Computed values

| crystal | space group | system | theory | remark | result |
|---|---|---|---|---|---|
| trigonal Ga₄Al₂PSb₅ | P3m1 | +0.75% uniaxial strain along [1-100] | PBEsol | - | strain energy Es 0.273 meV/atom; uniaxial stress (+ tensile, − compressive) 0.562 GPa |
| Fe5Si | P-62m | +1% biaxial strain in the (0001) plane, other dimensions held | PBEsol | doubtful | strain energy Es 4.184 meV/atom |
| rhombohedral Bi₂TeI | R3̄m | -2.4% biaxial strain in the (0001) plane, other dimensions held | r2SCAN+D3(BJ) | - | strain energy Es 10.15 meV/atom; mean in-plane stress σ∥ (positive = tensile) -1.841 GPa |
| beta-copper(I) gallium oxide | - | -1.6% biaxial strain in the (010) plane | PBEsol | - | strain energy Es 2.600 meV/atom; mean in-plane stress σ∥ (positive = tensile) -2.046 GPa |
| monoclinic PdAu₂ | C2/m | -3.6% uniaxial strain along [010] | MACE-MPA-0 (machine-learned potential) | - | strain energy Es 4.178 meV/atom; uniaxial stress (+ tensile, − compressive) -1.990 GPa |
| Ti3InN | Pm-3m | -1.6% uniaxial strain along [001] | MS-PBEl | - | strain energy Es -1.617 meV/atom; uniaxial stress (+ tensile, − compressive) 0.982 GPa |
| Ga2SnTe | I-42d | +1.5% uniaxial strain along [100] | PBEsol | - | strain energy Es 0.827 meV/atom; uniaxial stress (+ tensile, − compressive) 0.648 GPa |
| Au3Cu | Pm-3m | -1% biaxial strain in the (111) plane | EAM (force field) | - | strain energy Es 2.291 meV/atom; mean in-plane stress σ∥ (positive = tensile) -2.447 GPa |
| Pd3Cu7 | C2/m | +2.4% uniaxial strain along [001], other dimensions held | MEAM (force field) | - | strain energy Es 4.954 meV/atom; uniaxial stress (+ tensile, − compressive) 5.194 GPa |
| D019 WCo₃ | - | +2.4% biaxial strain in the (0001) plane | r2SCAN | doubtful | strain energy Es 23.80 meV/atom; mean in-plane stress σ∥ (positive = tensile) 13.16 GPa |
| orthorhombic Cu₂HgSiO₄ | Pmn2₁ | -1.5% uniaxial strain along [010] | PBEsol | - | strain energy Es 0.772 meV/atom; uniaxial stress (+ tensile, − compressive) -1.040 GPa |
| tetragonal W₂SO₅ | P4mm | +1.2% shear strain between [001] and [110] | r2SCAN | - | strain energy Es 0.055 meV/atom; shear stress 0.098 GPa |
| monoclinic Ga₂Al₆N₄Sb₃As | Cm | +4.5% uniaxial strain along [010], other dimensions held | PBEsol | doubtful | strain energy Es 10.81 meV/atom |
| hexagonal Ag₃Sn | P6₃/mmc | +0.8% biaxial strain in the (10-10) plane | r2SCAN | - | strain energy Es 0.709 meV/atom; mean in-plane stress σ∥ (positive = tensile) 0.760 GPa |
| tetragonal CuAuInAlTe₄ | I4̄ | -1.6% biaxial strain in the (110) plane | r2SCAN+rVV10+SOC | - | strain energy Es 4.476 meV/atom; mean in-plane stress σ∥ (positive = tensile) -1.521 GPa |
| YFeIrSi2 | I-4m2 | -2% biaxial strain in the (001) plane | MACE-MPA-0 (machine-learned potential) | - | strain energy Es 10.68 meV/atom; mean in-plane stress σ∥ (positive = tensile) -5.453 GPa |
| trigonal Nb₂Co | P3̄m1 | -1% biaxial strain in the (0001) plane | PBEsol | - | strain energy Es 2.873 meV/atom; mean in-plane stress σ∥ (positive = tensile) -2.797 GPa |
| pyrochlore lanthanum zirconium oxide | - | +1.2% biaxial strain in the (111) plane | r2SCAN+SOC | - | strain energy Es 4.037 meV/atom; mean in-plane stress σ∥ (positive = tensile) 3.679 GPa |
| hexagonal lanthanum oxysulphide | P3̄m1 | +4.5% biaxial strain in the (0001) plane, other dimensions held | r2SCAN | - | strain energy Es 51.81 meV/atom; mean in-plane stress σ∥ (positive = tensile) 8.417 GPa |
| tetragonal Ba₂OTe | P4/nmm | -2% biaxial strain in the (001) plane | MACE-MPA-0+D3(BJ) (machine-learned potential) | - | strain energy Es 8.500 meV/atom; mean in-plane stress σ∥ (positive = tensile) -2.215 GPa |
| TiZr3S4Se4 | P3m1 | -1% uniaxial strain along [1-100] | rev-vdW-DF2 | - | strain energy Es 0.883 meV/atom; uniaxial stress (+ tensile, − compressive) -1.099 GPa |
| tetragonal Sc₅Pt₄Sn | P4/mmm | +2.4% uniaxial strain along [100], other dimensions held | PBEsol | doubtful | strain energy Es 4.358 meV/atom |
| rhombohedral KAg₂PCl₆ | R3 | +2% biaxial strain in the (0001) plane | PBEsol | - | strain energy Es 1.259 meV/atom; mean in-plane stress σ∥ (positive = tensile) 0.354 GPa |
| orthorhombic V₄O₉ | Pnma | +1.5% uniaxial strain along [010] | HSE06 | doubtful: the cells may be in different spin or electronic states, so their differences needn't come from the stated change | strain energy Es -1.285 meV/atom; uniaxial stress (+ tensile, − compressive) 3.973 GPa |